{"formula": "a single Pd adatom at an A step (with a square microfacet) of Au(111)", "xc": "r2SCAN+rVV10", "E(step foot) − E(terrace) [eV]": -0.913}
{"formula": "single Pd adatom at a close-packed step of Pt(100)", "xc": "RPBE", "E(step foot) − E(terrace) [eV]": -0.044}
{"formula": "single Hf adatom at a close-packed step of Cu(100)", "xc": "RPBE", "remark": "the adatom is metastable, as it's lower once it enters or rearranges the surface", "E(step foot) − E(terrace) [eV]": -0.742}
{"formula": "a single Co adatom at a close-packed step of Ni(100)", "xc": "r2SCAN+rVV10", "E(step foot) − E(terrace) [eV]": -0.332}
{"formula": "single gold adatom at the B-type step edge, with its triangular microfacet, on magnesium (0001)", "xc": "r2SCAN+rVV10", "remark": "the adatom is metastable, as it's lower once it enters or rearranges the surface", "E(step foot) − E(terrace) [eV]": -0.835}
{"formula": "single tungsten adatom at the B-type step edge, with its triangular microfacet, on zirconium (0001)", "xc": "r2SCAN+rVV10", "remark": "the adatom is metastable, as it's lower once it enters or rearranges the surface; the slab's magnetism may be an artefact", "E(step foot) − E(terrace) [eV]": -1.533}
{"formula": "single zirconium adatom at the B-type step edge, with its triangular microfacet, on aluminum (111)", "xc": "r2SCAN+rVV10", "remark": "the adatom is metastable, as it's lower once it enters or rearranges the surface", "E(step foot) − E(terrace) [eV]": -1.169}
{"formula": "single nickel adatom at an A-type step, with its square microfacet, on Pd(111)", "xc": "r2SCAN+rVV10", "remark": "the slab's magnetism may be an artefact", "E(step foot) − E(terrace) [eV]": -0.855}
{"formula": "single Zr adatom at a close-packed step of W(110)", "xc": "r2SCAN+rVV10", "remark": "the slab's magnetism may be an artefact", "E(step foot) − E(terrace) [eV]": -0.854}